At the DFT-r2SCAN level, P21/c HfO2 with 12.5% of the cations replaced by Y, charge-balanced by O vacancies at 3.12% site concentration (stress-free, one quasi-random Hf28Y4O62 cell) shows a shortest edge length of the pseudo-cubic unit cell of 5.162 Å, a second-longest pseudocubic lattice parameter of 5.202 Å and a longest pseudocubic lattice parameter of 5.322 Å.
According to r2SCAN+rVV10//rev-vdW-DF2, H loss from adsorbed MoO(NH2)Cl4 to give MoO(NH)Cl4* and H* on β-Mo2N(001) with Mo/N termination (remark: the same calculation in rev-vdW-DF2 missed its lab check; may include the slab's own magnetism) has a barrier height from the adsorbed reactant to the transition state of 1.49 eV.